Simulation summary

wurtzite GaN (space group P6_3mc), defect pair of an In-for-Ga substitution and an interstitial F atom, charge 0, spin 1/2, about C1 symmetry, nucleus: N with 3 Ga at 1.90 to 1.99 Å and 1 F at 2.19 Å, with the most spin
functional: DFT-HSE06
remark: this charge is never the stable one
principal ¹⁴N hyperfine value (smallest in size): -6.86 MHz
principal ¹⁴N hyperfine value (middle in size): -7.10 MHz
principal ¹⁴N hyperfine value (largest in size): 113 MHz
core-polarization part of the isotropic ¹⁴N hyperfine coupling: -40.8 MHz